Simulation summary

With HSE06, we obtain for vanadium on the Hf site in Hf₂MoO₆ (C2/m, monoclinic) (doped with 25% vanadium) (remark: doubtful) a theoretical largest E_g near the Fermi energy of 1.179 eV. With HISS, we obtain for Al₃PtRhRu (Amm2, orthorhombic) a density of electronic states g(E) within roughly 0.4 eV on either side of the Fermi level of 0.155 states/eV per atom. Calculations on SSbSc₂ (Pmmn, orthorhombic) with r2SCAN+SOC yield a density of electronic states g(E) within roughly 0.4 eV on either side of the Fermi level of 0.463 states/eV per atom. Calculations on Ag_Cl (q = 0) in AgCl₆Cs₂Pb (I4/m, tetragonal) (supercell size: 40 atoms) with MS-PBEl yield a density of electronic states g(E) within roughly 0.4 eV on either side of the Fermi level of 0.155 states/eV per atom. Calculations on ClFeMoO₄ (P4/nmm, tetragonal) with HSE03 (remark: not the ground state) yield a net spin moment of 0.71 Bohr magnetons per atom. Calculations on fluorite neptunium(IV) oxide with PBEsol+SOC yield a net spin moment of 0.89 Bohr magnetons per atom. Calculations on N substituting for O in Cs4PtO4 (I4/m) (1 in 16) with GGA-PBEsol yield a ΔE_sub of 3.38 eV. With BEEF-vdW, we obtain for Pt_Pd in Mg₂PdY (Cmcm, orthorhombic) (site fraction 1/6) a density of electronic states g(E) within roughly 0.4 eV on either side of the Fermi level of 0.584 states/eV per atom. Calculations on As₂Bi₃Ca₃PS₂Se (P1, triclinic) with HSE06 yield a theoretical energy band gap of 1.44 eV. With HSE06, we obtain for Al₆OS₂Se₆ (Imm2, orthorhombic) an average volume per atom of 24.1 Å^3/atom. With WC, we obtain for the PbSe₂Sr (110) surface (P4/mmm, tetragonal) (thickness t = 18.4 Å) a theoretical smallest direct gap of 1.191 eV. Calculations on Al₄CoPtRu₂ (P4/mmm, tetragonal) with HSE06 yield a density of electronic states g(E) within roughly 0.4 eV on either side of the Fermi level of 0.202 states/eV per atom.